crystal  symmetry  system  functional  remark  result
one Sb atom on free-standing monolayer h-BN with a four-atom hole (one N and its three neighbours) whose 6 rim atoms each carry one H  -  at the transition state for passing through  r²SCAN+rVV10  -  shortest Sb-H distance 2.36 Å
amorphous InZnO_x (In/Zn = 1/3)  -  O atom (bonded to 4 Zn at 1.95 to 2.02 Å), defect-free, quenched sample 5  r2SCAN  such values missed their lab check; a learned potential made the glass  quadrupole coupling C_Q of ¹⁷O -2.34 MHz; field-gradient asymmetry η 0.55
TaC  #225  in tension along [111], other stresses relaxed  RPBE  -  true tensile stress (at 1% tensile strain) 4.39 GPa; true tensile stress (at 2.5% tensile strain) 10.9 GPa; true tensile stress (at 5% tensile strain) 21.3 GPa; true tensile stress (at 7.5% tensile strain) 30.8 GPa; true tensile stress (at 10% tensile strain) 39.5 GPa
the reaction Rh(CH2CHCH2)(CO)2* → Rh(CO)2* + CH2CHCH2* on Rh(111) precovered with 7.9 O per nm²  -  1.01 nm² cell  harmonic transition-state theory on RPBE//rev-vdW-DF2  the layer rearranges into a higher form than its reference, and a lower one may exist; the search may have missed a lower arrangement of the layer; DFT didn't follow the whole path; may be too fast, as any rise to the separated fragments isn't counted  log10 of the forward rate constant in s⁻¹ (200 °C) -11.8; log10 of the forward rate constant in s⁻¹ (300 °C) -7.6; log10 of the forward rate constant in s⁻¹ (400 °C) -4.7; log10 of the reaction probability per collision from the gas (300 °C, if the layer doesn't block it) -26.7
reaction ScCp3* → Sc(cyclo[CCHCHCHCH])Cp2* + H* on Sc/Si-terminated ScSi(010) (axes c < a < b)  -  -  rev-vdW-DF2  this method missed its lab check; an adsorbate's ring lies on the surface, and has nearly left its metal  activation barrier from the adsorbed reactant 0.40 eV
ordered Ga<sub>0.5</sub>Al<sub>0.5</sub>Sb  #115  Ru<sub>Ga</sub>, an ordered alloy  HSE06  -  distance from the Ru atom to its nearest neighbour, Sb (charge -2) 2.60 Å; displacement of the Ru atom from the lattice site (charge -2) 0.01 Å
a-Ta<sub>2</sub>O<sub>5</sub> functionalized with OH at 4.7 groups/nm²  -  C atom (in C4H12N2Ti; bonded to 3 H and N; one of 4 alike) of the adsorbed product of the step O-H* + O-Ti(NMe2)3* → (O)2Ti(NMe2)2* + HNMe2 (earlier: Ti(NMe2)4 binds at O-H and loses NMe2 as HNMe2), coverage 0.79 per nm²  PBEsol ΔSCF on r²SCAN+rVV10 geometries  not checked against measurements; one small patch, and a learned potential made the glass; the surface is metastable, as it has a lower form; the product may have lower forms  core-level C 1s binding-energy shift (relative to C bonded to 3 H and N in gaseous Ti(NMe2)4, a mean over 8 such atoms) -0.86 eV
W  #223  Ir diffusion by exchange with a vacancy, on W's site, paired with a vacancy of W  RPBE on r²SCAN geometries  the same calculation in r2SCAN missed its lab check on differences between solutes  activation energy of diffusion with equilibrium vacancies 6.49 eV; activation energy of diffusion at a fixed vacancy concentration 3.02 eV
amorphous oxide with a metal composition of In:Ga:Zn = 1:3:2  -  O atom (bonded to 1 In and 2 Ga; 3.67 Å from the defect) at an O vacancy (charge 0; the missing O was bonded to 1 In and 2 Ga; nearest metals Ga at 1.6 Å, Ga at 1.8 Å, In at 2.5 Å, Ga at 3.0 Å and Zn at 3.2 Å)  r2SCAN  not checked against measurements; a learned potential made the glass; with the core hole its sign may differ  initial-state O 1s binding-energy shift (relative to its element's mean in the defect-free film) -0.08 eV; initial-state O 1s binding-energy shift (relative to the same atom without the defect) 0.09 eV
H-terminated Ge(111) (one H per surface Ge atom)  -  etch step (*Ge)GeH2(OH) + H2O(g) → *GeH + GeH2(OH)2(g) (H2O breaking the last Ge-Ge back bond), 1.25 nm² cell  rev-vdW-DF2//r²SCAN+rVV10  not checked against measurements  adsorption energy before reaction (negative if bound) -0.31 eV; reaction energy (from the separated reactants to the separated products) 0.32 eV; reaction energy (from the separated reactants to the adsorbed products, before desorption) 0.15 eV; desorption energy of the gaseous product 0.17 eV
unsupported ultrathin film of rutile-phase TiO<sub>2</sub> (P42/mnm) consisting of 6 cation planes parallel to (110)  -  2×1 cell, bare, doped with 1 Mg for Ti and 1 O vacancy per 38 Å² cell, dopants in the outermost cation layer  LDA on r²SCAN+rVV10 geometries  the same calculation in r2SCAN+rVV10 missed its lab check  segregation energy from the film's middle (negative if favorable) -0.440 eV per Mg
gaseous SnF3Br  -  name: bromotrifluorotin  binary-encounter-Bethe (BEB) theory on G0W0 levels//ωB97X-D3(BJ)  not checked against measurements  electron energy at the peak of the ionization cross section 90 eV
bromellite (BeO)  -  P<sub>Be</sub>, charge +1, no free-carrier scattering, 1e20 defects/cm³  PBEsol (partly with r²SCAN force constants) + T-matrix and Boltzmann transport  the same calculation in r2SCAN missed its lab check on dopants that give free carriers; the defect's scattering is probably a little low; from a small supercell, whose images affect the defect strongly; rough, as an atom is too loosely held to be harmonic  mean phonon-defect scattering rate from the force-constant change alone (3 THz) 160 ns⁻¹; mean phonon-defect scattering rate from the force-constant change alone (4 THz) 80 ns⁻¹; mean phonon-defect scattering rate from the force-constant change alone (6 THz) 64 ns⁻¹; mean phonon-defect scattering rate from the force-constant change alone (8 THz) 97 ns⁻¹; mean phonon-defect scattering rate from the force-constant change alone (12 THz) 130 ns⁻¹; mean phonon-defect scattering rate from the force-constant change alone (16 THz) 170 ns⁻¹
HF/H<sub>3</sub>O⁺ attack on the Si-N bond of SiF<sub>2</sub>-NH in the cyclic Si3N4 model cluster SiF<sub>2</sub>NH(SiH<sub>2</sub>NH)<sub>3</sub> in aqueous solution  -  3 further explicit waters, etchant at 1 mol/L, its parts already together, associative path  r²SCAN-D4/SMD//B3LYP-D4  this method missed its lab check; another path, with a much lower barrier, may be taken instead; ωB97M-V's Si-N barriers are far below those from measured etch rates  Gibbs energy barrier at 25 °C (largest rise from the reactants or any minimum reached first) 32.2 kJ/mol; log10 of the Eyring rate per bond in s⁻¹ (25 °C, 1 mol/L of preassociated etchant) 7.2
pre-reactive complex for the protonolysis reaction Zr(NH<sub>2</sub>)F<sub>3</sub> + NH<sub>3</sub> → Zr(NH<sub>2</sub>)<sub>2</sub>F<sub>2</sub> + HF in the gas phase  -  singlet  ωB97X-D3(BJ)  -  H-F distance (bond that the reaction forms) 2.87 Å; H-F Mayer bond order (bond that the reaction forms) 0.00
TaB<sub>2</sub>  #191  La diffusion by exchange with a vacancy, on Ta's site, paired with a vacancy of Ta  r2SCAN  -  Bader charge of La (at the transition state) 1.20 e; magnetic moment of La (at the transition state) 0 μB; relaxation volume (at the transition state) 17.6 Å³; shortest La-B distance (at the transition state) 2.51 Å; shortest La-Ta distance (at the transition state) 3.08 Å